| Crystal | Space group | System | Method | e²qQ/h of ⁷³Ge [MHz] | Atomic spin population (Voronoi partitioning) [electrons] |
|---|---|---|---|---|---|
| alpha-quartz GeO2 | P3121 | N on O's site next to N on O's site, charge +1, spin 1/2, about C1 symmetry, nucleus: Ge with 3 O at 1.72 to 1.74 Å and 1 N at 1.95 Å, 1.95 Å from the atom with the most spin | r2SCAN on HSE06 geometries | -45.2 | -0.001 |